DFT results

r2SCAN meta-GGA predicts that sinoite (Si₂ON₂) has an explicit (electron-phonon) part of the temperature derivative of the energy gap at 300 K of -0.59 meV/K, a fixed-lattice el-ph contribution to ΔEg(ZPR) of -544 meV and a constant-volume vibrational band-gap renormalisation at 300 K of -639 meV.
r2SCAN meta-GGA gives BaCa₂MgSi₂O₈ (P3̄) a lattice dilation term of the bandgap temperature coefficient at 300 K of -0.26 meV/K, a ΔEg from zero-point lattice expansion of -65 meV and an implicit (lattice dilation) shift of Eg at 300 K from its static-lattice value of -116 meV.
r2SCAN meta-GGA gives ordered In₀.₇₅Ga₀.₂₅N (Cm) an explicit (electron-phonon) part of the temperature derivative of the energy gap at 300 K of -0.19 meV/K, a fixed-lattice el-ph contribution to ΔEg(ZPR) of -88 meV and a constant-volume vibrational band-gap renormalisation at 300 K of -123 meV.
r2SCAN meta-GGA gives Ba3MgNb2O9 (P-3m1) a lattice dilation term of the bandgap temperature coefficient at 300 K of -0.05 meV/K, a ΔEg from zero-point lattice expansion of -9 meV and an implicit (lattice dilation) shift of Eg at 300 K from its static-lattice value of -18 meV.
r2SCAN meta-GGA predicts that MgInF₅ (C2/c) has an explicit (electron-phonon) part of the temperature derivative of the energy gap at 300 K of -1.99 meV/K, a fixed-lattice el-ph contribution to ΔEg(ZPR) of -838 meV and a constant-volume vibrational band-gap renormalisation at 300 K of -1193 meV.
r2SCAN meta-GGA predicts that Ca₂SnO₄ (Pbam) has an explicit (electron-phonon) part of the temperature derivative of the energy gap at 300 K of -0.69 meV/K, a fixed-lattice el-ph contribution to ΔEg(ZPR) of -456 meV and a constant-volume vibrational band-gap renormalisation at 300 K of -560 meV.
r2SCAN meta-GGA predicts that pyrochlore-type Sc₂Si₂O₇ has an explicit (electron-phonon) part of the temperature derivative of the energy gap at 300 K of -0.75 meV/K, a fixed-lattice el-ph contribution to ΔEg(ZPR) of -780 meV and a constant-volume vibrational band-gap renormalisation at 300 K of -874 meV.
r2SCAN meta-GGA predicts that ordered Ga₀.₂Al₀.₈Sb (Imm2) has an explicit (electron-phonon) part of the temperature derivative of the energy gap at 300 K of -0.35 meV/K, a fixed-lattice el-ph contribution to ΔEg(ZPR) of -42 meV and a constant-volume vibrational band-gap renormalisation at 300 K of -122 meV.
r2SCAN meta-GGA predicts that kesterite-type Cu₂ZnSnS₄ has a lattice dilation term of the bandgap temperature coefficient at 300 K of -0.08 meV/K, a ΔEg from zero-point lattice expansion of -20 meV and an implicit (lattice dilation) shift of Eg at 300 K from its static-lattice value of -32 meV.
r2SCAN meta-GGA gives Ba2PdHfO6 (Fm-3m) a bandgap temperature coefficient dE_g/dT at 300 K of -0.54 meV/K, a zero-point renormalization of the band gap of -408 meV, a band-gap renormalisation ΔEg at T = 300 K of -496 meV, a change in band gap from 0 to 300 K of -88 meV and a mean ε∞ of 6.40.
r2SCAN meta-GGA gives post-perovskite MgGeO3 (Cmcm) an explicit (electron-phonon) part of the temperature derivative of the energy gap at 300 K of -0.80 meV/K, a fixed-lattice el-ph contribution to ΔEg(ZPR) of -597 meV and a constant-volume vibrational band-gap renormalisation at 300 K of -717 meV.
r2SCAN meta-GGA gives AuGeAs (C2) a bandgap temperature coefficient dE_g/dT at 300 K of -0.32 meV/K, a zero-point renormalization of the band gap of -39 meV, a band-gap renormalisation ΔEg at T = 300 K of -109 meV, a change in band gap from 0 to 300 K of -70 meV and a mean ε∞ of 24.50.
r2SCAN meta-GGA predicts that ordered In₀.₇₅Al₀.₂₅Sb (P4̄3m) has an explicit (electron-phonon) part of the temperature derivative of the energy gap at 300 K of -0.22 meV/K, a fixed-lattice el-ph contribution to ΔEg(ZPR) of -21 meV and a constant-volume vibrational band-gap renormalisation at 300 K of -73 meV.
r2SCAN meta-GGA gives Ba₂ZrTiO₆ (Fm3̄m) a bandgap temperature coefficient dE_g/dT at 300 K of -0.23 meV/K, a zero-point renormalization of the band gap of -412 meV, a band-gap renormalisation ΔEg at T = 300 K of -433 meV, a change in band gap from 0 to 300 K of -21 meV and a mean ε∞ of 5.10.
r2SCAN meta-GGA gives ordered Mg₀.₅Cd₀.₅Te (P3m1) an explicit (electron-phonon) part of the temperature derivative of the energy gap at 300 K of -0.52 meV/K, a fixed-lattice el-ph contribution to ΔEg(ZPR) of -57 meV and a constant-volume vibrational band-gap renormalisation at 300 K of -186 meV.
r2SCAN meta-GGA predicts that double perovskite La₂ZnPtO₆ has an explicit (electron-phonon) part of the temperature derivative of the energy gap at 300 K of -0.59 meV/K, a fixed-lattice el-ph contribution to ΔEg(ZPR) of -355 meV and a constant-volume vibrational band-gap renormalisation at 300 K of -444 meV.
r2SCAN meta-GGA gives spinel MgSc₂Te₄ a bandgap temperature coefficient dE_g/dT at 300 K of -0.06 meV/K, a zero-point renormalization of the band gap of -39 meV, a band-gap renormalisation ΔEg at T = 300 K of -47 meV, a change in band gap from 0 to 300 K of -8 meV and a mean ε∞ of 8.30.
r2SCAN meta-GGA gives SnS₂ (Fd3̄m) a lattice dilation term of the bandgap temperature coefficient at 300 K of 0.03 meV/K, a ΔEg from zero-point lattice expansion of 6 meV and an implicit (lattice dilation) shift of Eg at 300 K from its static-lattice value of 10 meV.
r2SCAN meta-GGA gives ordered Hf₀.₂₅Zr₀.₇₅O₂ (P1) a lattice dilation term of the bandgap temperature coefficient at 300 K of -0.04 meV/K, a ΔEg from zero-point lattice expansion of -16 meV and an implicit (lattice dilation) shift of Eg at 300 K from its static-lattice value of -23 meV.
r2SCAN meta-GGA predicts that Ga₂TeS₂ (I4₁md) has a bandgap temperature coefficient dE_g/dT at 300 K of -0.82 meV/K, a zero-point renormalization of the band gap of -131 meV, a band-gap renormalisation ΔEg at T = 300 K of -306 meV, a change in band gap from 0 to 300 K of -175 meV and a mean ε∞ of 6.00.
r2SCAN meta-GGA gives stannite Cu₂ZnGeS₄ (I4̄2m) a bandgap temperature coefficient dE_g/dT at 300 K of -0.28 meV/K, a zero-point renormalization of the band gap of -89 meV, a band-gap renormalisation ΔEg at T = 300 K of -133 meV, a change in band gap from 0 to 300 K of -44 meV and a mean ε∞ of 8.10. Experiment gives Cu2ZnGeS4 (phase not stated) an electronic permittivity of 6.3 (Sellmeier extrapolation to infinite wavelength, spectroscopic ellipsometry).
r2SCAN meta-GGA predicts that stannite CuZn2InS4 (I-42m) has a bandgap temperature coefficient dE_g/dT at 300 K of -0.38 meV/K, a zero-point renormalization of the band gap of -99 meV, a band-gap renormalisation ΔEg at T = 300 K of -168 meV, a change in band gap from 0 to 300 K of -69 meV and a mean ε∞ of 6.60.
r2SCAN meta-GGA predicts that ordered Mg₀.₅Zn₀.₅Te (I4̄2d) has a lattice dilation term of the bandgap temperature coefficient at 300 K of -0.11 meV/K, a ΔEg from zero-point lattice expansion of -22 meV and an implicit (lattice dilation) shift of Eg at 300 K from its static-lattice value of -39 meV.
r2SCAN meta-GGA gives GeTe (Pnma) an explicit (electron-phonon) part of the temperature derivative of the energy gap at 300 K of 0.02 meV/K, a fixed-lattice el-ph contribution to ΔEg(ZPR) of -16 meV and a constant-volume vibrational band-gap renormalisation at 300 K of -4 meV.